Computed values

Task: estimate the r²SCAN+U+rVV10 result for TlNiAsBr6 (P312).
Answer: field gradient Vzz (As) 0.115 ×10²¹ V/m², field gradient's asymmetry (As) 0.00, quadrupole coupling size (As) 0.865 MHz, highest NQR line (As) 0.433 MHz, field gradient Vzz (Br) -26.5 ×10²¹ V/m² and field gradient's asymmetry (Br) 0.72

Task: estimate the r2SCAN meta-GGA result for Pb2MnAlS5 (lead manganese aluminum sulfide) (Cmc21).
Answer: field gradient Vzz (Mn) 1.96 ×10²¹ V/m², field gradient's asymmetry (Mn) 0.23, quadrupole coupling size (Mn) 15.6 MHz, highest NQR line (Mn) 4.65 MHz, field gradient Vzz (Al) -0.81 ×10²¹ V/m² and field gradient's asymmetry (Al) 0.70

Q: What does r2SCAN meta-GGA give for Ca3V2O8 (R-3m)?
A: The field gradient Vzz (V) is -0.36 ×10²¹ V/m², the field gradient's asymmetry (V) is 0.00, the quadrupole coupling size (V) is 0.449 MHz and the highest NQR line (V) is 0.096 MHz.

Q: What does r2SCAN meta-GGA give for La2AuZn4Al3 (P-4m2)?
A: The field gradient Vzz (La) is 4.57 ×10²¹ V/m², the field gradient's asymmetry (La) is 0.42, the quadrupole coupling size (La) is 22.8 MHz and the highest NQR line (La) is 4.79 MHz.

Q: What does r2SCAN meta-GGA give for Ba2AgZnSn2 (P-6m2)?
A: The field gradient Vzz (Ba) is -3.09 ×10²¹ V/m², the field gradient's asymmetry (Ba) is 0.00, the quadrupole coupling size (Ba) is 17.6 MHz, the highest NQR line (Ba) is 8.81 MHz, the field gradient Vzz (Ag) is 10.9 ×10²¹ V/m² and the field gradient's asymmetry (Ag) is 0.00.

Q: What does r²SCAN+rVV10 give for SrCa3Pb2Te6 (strontium calcium lead telluride) (C2/m)?
A: The field gradient Vzz (Sr) is -0.42 ×10²¹ V/m², the field gradient's asymmetry (Sr) is 0.32, the quadrupole coupling size (Sr) is 3.07 MHz, the highest NQR line (Sr) is 0.507 MHz, the field gradient Vzz (Pb) is 0.92 ×10²¹ V/m² and the field gradient's asymmetry (Pb) is 0.22.

Q: What does r2SCAN meta-GGA give for SrSmCuS3 (strontium samarium copper sulfide) (Pnma)?
A: The field gradient Vzz (Sr) is -1.45 ×10²¹ V/m², the field gradient's asymmetry (Sr) is 0.82, the quadrupole coupling size (Sr) is 10.7 MHz, the highest NQR line (Sr) is 1.68 MHz, the field gradient Vzz (Cu) is -1.00 ×10²¹ V/m² and the field gradient's asymmetry (Cu) is 0.45.

Q: What does r2SCAN meta-GGA give for Cu2Zn5 intermetallic (C2/c)?
A: The field gradient Vzz (Cu) is 0.73 ×10²¹ V/m², the field gradient's asymmetry (Cu) is 0.32, the quadrupole coupling size (Cu) is 3.90 MHz and the highest NQR line (Cu) is 1.98 MHz.

Q: What does r²SCAN+rVV10 give for Cs3BiF (cesium bismuth fluoride) (P21/c)?
A: The field gradient Vzz (Bi) is 97.1 ×10²¹ V/m², the field gradient's asymmetry (Bi) is 0.20, the quadrupole coupling size (Bi) is 991 MHz, the highest NQR line (Bi) is 165 MHz, the field gradient Vzz (F) is -0.81 ×10²¹ V/m² and the field gradient's asymmetry (F) is 0.80.

Task: estimate the r²SCAN+U result for Ca3Fe2Hf2O12Si (I41/acd).
Answer: field gradient Vzz (Fe) -5.93 ×10²¹ V/m², field gradient's asymmetry (Fe) 0.52, field gradient Vzz (Hf) 22.2 ×10²¹ V/m², field gradient's asymmetry (Hf) 0.54, quadrupole coupling size (Hf) 1805 MHz and highest NQR line (Hf) 375 MHz

Q: What does r²SCAN+U give for MnFeO(BO3) (Pnma)?
A: The field gradient Vzz (Mn) is 2.19 ×10²¹ V/m², the field gradient's asymmetry (Mn) is 0.32, the quadrupole coupling size (Mn) is 17.5 MHz, the highest NQR line (Mn) is 5.15 MHz, the field gradient Vzz (Fe) is 5.16 ×10²¹ V/m² and the field gradient's asymmetry (Fe) is 0.40.

Task: estimate the r2SCAN meta-GGA result for AgPdSe2 (R-3m).
Answer: field gradient Vzz (Ag) -1.31 ×10²¹ V/m², field gradient's asymmetry (Ag) 0.00, field gradient Vzz (Se) 1.52 ×10²¹ V/m² and field gradient's asymmetry (Se) 0.00